First-principles data

gaseous Hf(NMe2)4(SMe2)
functional: PBE0-D3(BJ)
dipole moment: 3.04 D
energy of the highest occupied molecular orbital: -5.23 eV
theoretical E_gap (HOMO-LUMO): 4.88 eV
zero-point vibrational energy (ZPVE): 1055.6 kJ mol⁻¹
standard molar entropy S°_m(298 K): 730 J/(mol K)
harmonic ν̃ of the most intense IR band: 2951 cm^-1

tetragonal (P42/nmc) ZrO2 with Y on 12.5% of the cation sites, Ge on 6.25% of the cation sites and compensating vacancies on 3.12% of the O sites, stress-free, one quasi-random Zr26Y4Ge2O62 cell
functional: DFT-PBEsol
remark: not checked against measurements
orientationally averaged ε_∞: 5.32

gas-phase dissociative ionization e⁻ + ZrF(NMe2) → ZrF + NMe2⁺ + 2 e⁻
functional: r2SCAN-D4//ωB97X-D3(BJ)
remark: not checked against measurements; a ground state's spin is unsure; the ion is taken intact, though it has a lower isomer
thermochemical reaction threshold ΔE(0 K): 12.46 eV

amorphous HfO2 film surface with an areal OH density of 6.7/nm², methoxo(methyl)bis(methylcyclopentadienyl)hafnium adsorbed on a full inhibitor layer of butylphosphonic acid (bound by BuPO3H2 + OH* → PC4H10O3* + H2O; 3.3 per nm²), surface cell area 1.19 nm²
functional: transition-state theory on r2SCAN+rVV10
remark: not checked against measurements; one patch of a glass that a learned potential made; with estimated vibrations
E_a(molecular desorption, 250 °C) in the Arrhenius rate law: 0.80 eV
log10 of the pre-exponential factor for molecular desorption in s⁻¹ at 250 °C: 18.8
log10 of the rate constant for non-dissociative desorption in s⁻¹ at 150 °C: 9.2
log10 of the rate constant for non-dissociative desorption in s⁻¹ at 250 °C: 11.1
log10 of the rate constant for non-dissociative desorption in s⁻¹ at 350 °C: 12.3

zinc-blende ZnS(110), with one H2S for each top Zn, a third of them split into SH and H, Hf atom (in Cl3Hf; bonded to 3 Cl, and to 3 S of the surface) of the adsorbed product of the step S-H* + HfCl4 → S-HfCl3* + HCl, surface coverage 0.82 nm⁻²
functional: r2SCAN+rVV10
remark: the surface is metastable, as it has a lower form; the product may have lower forms
smallest bond length d(Hf–Cl): 2.35 Å
longest Hf–Cl bond length: 2.39 Å
shortest Hf–S bond length to the surface: 2.65 Å
distance from Hf to the farthest surface S atom bonded to it: 2.77 Å
height h above the top non-H atom of the adsorbate-free slab: 0.8 Å

(0001) surface of rhenium carrying 1.0 F per nm² on the terrace, etch step *ReF2 + *F → ReF3(g) (the Re is an adatom, and takes F from the terrace), 1.05 nm² supercell
functional: rev-vdW-DF2//r2SCAN+rVV10
remark: not checked against measurements; the open-shell product is less sure
ΔE_rxn (to separated products): 4.86 eV
desorption energy (E_des) of the gas-phase product: 4.89 eV

molybdenum cluster (n = 4) on a bare TaN(100) substrate in the distorted cubic phase, most stable structure located, not reacted with the substrate
functional: DFT-PBEsol
remark: the same calculation in r2SCAN+rVV10 missed its lab check; rests on an intact structure that is metastable against reacting with the surface; a soft, vacancy-free slab, unlike the real crystal
binding energy per atom relative to isolated adatoms (positive = bound): 1.54 eV
detachment energy of one atom to an isolated adatom: 2.65 eV
excess energy per atom relative to the bulk metal: 1.69 eV
E_bind per atom, free-atom reference (positive = stable): 5.43 eV
reaction energy for dissociation into adsorbed fragments of 2 and 2 atoms: 2.58 eV

hydroxylated anatase TiO2(001) at a terminal OH coverage of 4.7 nm⁻², Ti atom (in Cl2HOTi; bonded to O and 2 Cl, and to 2 O of the surface) of the adsorbed product of the step O-TiCl3* + H2O → O-TiCl2(OH)* + HCl (earlier: TiCl4 binds at O-H and loses Cl as HCl), surface coverage 0.78 nm⁻²
functional: HSE06 ΔSCF on r2SCAN+rVV10 geometries
remark: its lab check passed, but had no case like this; the real surface's full reconstruction is left out; its calibration, in a metal, may not carry over; the product may have lower forms; less sure, as electrons probably drifted into a level that the hole pulls down; less sure for a transition metal in a compound
Ti 2p3/2 binding energy (referenced to the vacuum level of the adsorbate-free surface, calibrated to one measured line): 463.68 eV

Cu (Fm-3m), Mn-H pair (Mn on Cu's site and interstitial H), 108-site supercell, 4.01 Å apart, sharing 1 host neighbour, H beside 6 Cu
functional: RPBE on rescaled r2SCAN geometries
remark: not checked against measurements
binding energy (positive for attraction): 0.015 eV

clean TiN(100), (tert-butyl)(dimethylamino)dimethylsilane adsorbed, at a gas pressure of 10 Pa, in a 1.16 nm² simulation cell
functional: transition-state theory on optB88-vdW//r2SCAN+rVV10
remark: not checked against measurements
log10 of the equilibrium fractional coverage by the intact molecule at 250 °C, ignoring reactions: -6.2

zinc blende ZnSe, chromium at the zinc position
functional: DD-RSH-CAM
remark: this method missed its lab check
max. stable charge state q: 1 e
q_min (lowest stable charge state): -1 e

hydroxylated monoclinic ZrO2(-111) facet bearing 4.5 bridging OH groups per square nanometer, reaction O-[C4H12NSi]* + HfCl4 → O-HfCl3* + [C4H12NSi]Cl* at a full inhibitor layer of bis(dimethylamino)dimethylsilane (bound by SiMe2(NMe2)2 + H* → SiC4H12N* + C2H7N; 2.3 per nm²), less one molecule per cell,, at a gas pressure of 10 Pa, in a 1.33 nm² simulation cell
functional: transition-state theory on rev-vdW-DF2//r2SCAN+rVV10
remark: not checked against measurements; the product can fall back, so it assumes a further step that takes 1 s; with estimated vibrations
common logarithm of the net per-site reaction rate in s⁻¹ at 150 °C, competition from other reactions ignored: -15.9
common logarithm of the net per-site reaction rate in s⁻¹ at 250 °C, competition from other reactions ignored: -12.5
common logarithm of the net per-site reaction rate in s⁻¹ at 350 °C, competition from other reactions ignored: -10.5

hydrogenated a-SiCN containing 39 atom % H (Si36N22C28H54 supercell), one HCl molecule, lowest-energy solute site in one amorphous cell, centred 2.7 Å from the nearest atom of the solute-free host, minimum solute–host separation r(H–N) = 1.66 Å
functional: r2SCAN on r2SCAN+rVV10 geometries
remark: not checked against measurements; the glass is a bond-switching model; for the intact gas, which may also react with the glass
incorporation energy E_inc (free-gas reference, negative means bound): -0.35 eV

amorphous SiOCN network in which 11% of the atoms are hydrogen (simulation cell Si40O40N18C10H14), reaction Si-N + NH3 → Si-NH2 + H-N of one molecule with one Si-N bond, single site picked for low TS energy, d(Si–N) = 1.8 Å, attacked Si coordination 1 O + 2 N + 1 C, leaving N coordination 3 Si, ∠Si–N–Si = 111° and 131° from that bond
functional: r2SCAN+rVV10
remark: the glass is a bond-switching model
ZPE correction to the reaction energy (from the gas-phase molecule and pristine glass): 0.14 eV

amorphous SiO2 with 4.1 OH per nm², C atom (in C5H13O2Si; bonded to 2 H, C and Si) of the adsorbed product of the step O-H* + Si(nPr)(OMe)3 → O-Si(nPr)(OMe)2* + MeOH, coverage 0.69 per nm²
functional: HSE06 ΔSCF on r2SCAN+rVV10 geometries
remark: not checked against measurements; one small patch, and a learned potential made the glass; the surface is metastable, as it has a lower form; the product may have lower forms
core-level C 1s binding-energy shift (relative to C bonded to 2 H, C and Si in gaseous Si(nPr)(OMe)3): 0.61 eV

In2O3 (Ia-3) at a substitutional Mo doping level of 1.9×10²¹/cm³ (6.25% of In positions), periodic neutral impurity centers of point group -3, first coordination shell of 6 O, pristine r2SCAN lattice vectors, non-SOC calculation
functional: LAK on r2SCAN geometries
remark: not checked against measurements; another form is close in energy, and other methods may prefer it; dopant states pin the Fermi level, so the carrier count is an estimate
CB velocity ratio (doped/undoped, corrected for zone folding, at the E_F expected for 1 e⁻ per dopant): 0.96
unfolded conduction band (CB) weight at the Fermi level for an electron density equal to the dopant density: 95 %
Mo character of the conduction band at the Fermi level corresponding to one electron per dopant: 2.5 %
contribution of the replaced host atom to the conduction band before doping, at the Fermi level for one electron per dopant: 3.5 %

HfZrO4 (HZO) (Pc), rhodium at the hafnium position, polar orthorhombic phase, Hf and Zr in alternate (001) planes, charge -1, atom: Hf with 7 O at 2.02 to 2.29 Å, 3.8 Å from the defect
functional: PBEsol ΔSCF on r2SCAN geometries
remark: such values missed their lab check, which had only other elements; the frozen core may make Hf's shifts 10 to 20% too large
Hf 4f binding energy shift with respect to the pristine bulk: -0.35 eV

Mg-doped m-HfO2 (P21/c), 3.12 cat% Mg, with 1.56% compensating O vacancies, in-plane lattice fixed to the polar phase's (111) plane at -2% biaxial strain, most stable orientation of this phase, one Hf31MgO63 special quasirandom structure
functional: DFT-PBEsol
remark: not checked against measurements; the monoclinic phase is strongly distorted
ΔE relative to the polar Pca2_1 film: 2.5 meV per formula unit

zinc blende GeSi, nickel in an interstitial position, modeled as ordered, uncharged defects at 1E20/cm³
functional: HSE06 (partly with r2SCAN force constants) + T-matrix and Boltzmann transport
remark: the same calculation in r2SCAN missed its lab check; the real, disordered material conducts heat much less well; rough, as an atom is too loosely held to be harmonic
drop in κ_lat at T = 300 K: 56 %
extra thermal resistivity at T = 300 K: 9.4 m K/kW

a-InGaZnO4 obtained at a quenching rate of 3 K ps⁻¹, Zn atom (bonded to 4 O; 3.16 Å from the defect) at an O vacancy holding one H (charge +1; as H on metal; the missing O was bonded to 2 Ga and 1 Zn; nearest metals Ga at 1.8 Å, Ga at 2.0 Å, Zn at 2.7 Å, Zn at 2.9 Å and Zn at 3.2 Å)
functional: DFT-r2SCAN
remark: such values missed their lab check; a learned potential made the glass
⁶⁷Zn quadrupole coupling C_Q (eQV_zz/h): -18.7 MHz
EFG tensor asymmetry: 0.74

clean NiAl(110), N atom (in C6H18N3Si; bonded to 2 C and Si, and to Al of the surface; one of 2 alike) of reacted SiH(NMe2)3 (split into C6H18N3Si (on Al and Ni) and H (on Ni)), surface coverage 1.08 nm⁻²
functional: r2SCAN on r2SCAN+rVV10 geometries
remark: other products may be lower; the hole is probably overscreened in this small cell
Bader charge of N with the core hole (hole charge included): -1.36 e
adsorbate Bader electron gain in the core-hole state (overstates charge transfer): 0.58

the gas-phase dissociative electron attachment e⁻ + As(NH2)3 → As(NH2)2⁻ + NH2
functional: PBE0-D3(BJ)//ωB97X-D3(BJ)
remark: not checked against measurements
thermochemical reaction threshold ΔE(0 K): 2.38 eV

zinc blende gallium phosphide (F-43m), ruthenium at the gallium position, net spin moment: 0 μB for charge +1, 1 μB for charge 0
functional: DFT-r2SCAN
remark: this method missed its lab check
(0/+) CTL above the VBM: 0.67 eV
(0/+) CTL below the CBM: 1.18 eV

amorphous oxide with a metal composition of In:Ga:Zn = 1:3:6, O atom (neighbours Zn at 1.88 Å (which has 4 O), Zn at 1.99 Å (4 O), Zn at 2.03 Å (4 O), Zn at 2.09 Å (4 O); 3.8 Å from the defect) at an O vacancy (charge 0; the missing O was bonded to 2 Ga and 2 Zn; nearest metals Ga at 1.4 Å, Ga at 1.6 Å, Zn at 2.1 Å, Zn at 2.5 Å and Zn at 3.3 Å)
functional: LAK with a full core hole on r2SCAN geometries
remark: such values missed their lab check; a learned potential made the glass
change in oxygen K-edge X-ray absorption onset energy from that of the same atom without the defect: 0.01 eV
defect-induced shift of the same atom's O K-edge absorption centroid: 0.14 eV